## amorphous InGaZnO4, O atom (bonded to 1 Ga and 2 Zn; to 1 Ga and 3 Zn without the defect; 2.96 Å from the defect) at an O vacancy (charge +2; the missing O was bonded to 2 In, 1 Ga and 1 Zn; nearest metals Zn at 2.5 Å, In at 2.5 Å, Ga at 2.7 Å, In at 2.8 Å and Zn at 3.1 Å)
HSE06 on r²SCAN geometries results
remark: such values missed their lab check; a learned potential made the glass
C_Q (e²qQ/h) of ¹⁷O: 4.38 MHz